Computed values

| Compound | Symmetry | System | Functional | Remark | Result | lab value |
|---|---|---|---|---|---|---|
| In4Al2P3As3 | P3m1, no. 156 | neutral indium on the phosphorus site (In(P)) (site 1 of 3), 48 atoms per supercell | r2SCAN | - | mean outward shift of the defect site's first shell of neighbours 0.176 Å; largest shift of a host atom 0.252 Å | - |
| CdZn3S2Te2 | P3m1, no. 156 | (11-20) facet, 6.2 Å slab | HISS+SOC | - | electron affinity 3.26 eV | - |
| Nb3IrPt2 | P4/mmm | (110) surface, 6.0 Å film | HISS | - | work function 4.51 eV | - |
| Zr2TiPd5 | I4/mmm, no. 139 | - | PBEsol | - | calculated band gap 0.00 eV | - |
| RuCuZn2 | R-3m, no. 166 | (11-20) facet, 13.4 Å slab | r2SCAN+D3(BJ) | - | density of states within about 0.2 eV of the Fermi level 0.541 states/eV per atom | - |
| ZrSn2S6 | P-31m, no. 162 | atomically thin sheet, 1-layer slab | HISS+SOC | - | calculated band gap 2.27 eV | - |
| Hf2Ta4SiGe3 | Amm2, no. 38 | - | AM05 | doubtful: it includes the strain energy of another functional's geometry | energy of mixing from HfTa2Si2 and HfTa2Ge2 in the P4/mbm structure -0.362 meV/atom | - |
| alpha-silicon nitride | P31c, no. 159 | - | r2SCAN | - | formation energy -1.28 eV per atom | formation enthalpy -828.9 kJ/mol (α) |
| Ca3SbBr3 | Pm-3m, no. 221 | - | SCAN | - | hole mass (harmonic mean over directions) 0.365 m_e; median energy of the optical transitions 5.592 eV | - |
| TiTa3Mo4 | P4/mmm, no. 123 | hafnium on the tantalum site (Hf(Ta)) (site 2 of 3), on 1 of 12 sublattice sites | PBEsol | - | density of states within about 0.4 eV of the Fermi level 1.032 states/eV per atom | - |
| Mg3CdZnS3Se2 | Cm | - | r2SCAN | - | hole mass (harmonic mean over directions) 0.564 m_e; energy of mixing from Cd4ZnS3Se2 and Mg4ZnS3Se2 in the Cm structure 4.272 meV/atom | - |
| Zr4Rh4SbAs3 | P-43m, no. 215 | - | PET-MAD-S 1.6 (machine-learned potential) | - | transverse speed of sound in a polycrystal 2.656 km/s; elastic Debye temperature 330.3 K | - |
| Pb7S3Se4 | C2/m | (110) surface, 8.3 Å film | r2SCAN | - | surface energy 0.36 J/m² | - |
| Sn2ZnO3 | Pmn21, no. 31 | atomically thin sheet, 1-layer slab | r2SCAN+D3(BJ) | - | electron affinity 2.98 eV | - |
| ZrSnS3Se | P1, no. 1 | indium on the tin site (In(Sn)) (5-fold site), on 1 of 4 sublattice sites | r2SCAN | - | density of states within about 0.4 eV of the Fermi level 0.309 states/eV per atom | - |
| ordered PtS1.5Se0.5 | P3m1, no. 156 | neutral platinum vacancy (V(Pt)) (site 2 of 4), 36-atom supercell, elemental reference states | r2SCAN+D3(BJ) | - | formation energy 4.12 eV | - |
| V7Ge | I4/mmm, no. 139 | (100) facet, 10.5 Å slab | PET-MAD-S 1.6 (machine-learned potential) | - | surface energy 2.53 J/m² | - |
| laitakarite (Bi4Se3) | R-3m | Si substituting for Bi (3-fold site), 1 in 16 | r2SCAN+rVV10 | - | calculated gap between filled and empty levels 0.000 eV | - |
| Mo4C3Si | Pmm2, no. 25 | - | r2SCAN | - | density of states within about 0.4 eV of the Fermi level 0.349 states/eV per atom | - |
| Sc2RuCo | Fm-3m, no. 225 | (110) facet, 4.4 Å slab | WC | doubtful: it includes the strain energy of another functional's geometry | surface energy 1.91 J/m² | - |
| HfGe2BiO8 | - | (100) slab, approximately 10 Å thick, with S on the outermost O sites | vdW-DF2 | - | calculated band gap 0.00 eV | - |
| Sc4CuC2Sb | P-6m2, no. 187 | indium on the antimony site (In(Sb)), on 1 of 4 sublattice sites | r2SCAN | - | substitution energy 0.37 eV | - |
| AuSnBi2 | Pmmn, no. 59 | (100) facet, 7.8 Å slab | r2SCAN+SOC | doubtful: it includes the strain energy of another functional's geometry | surface energy 0.40 J/m² | - |
| Pt2AgGa2 | P4/mbm, no. 127 | (100) facet, 11.1 Å slab | r2SCAN | - | work function 4.94 eV | - |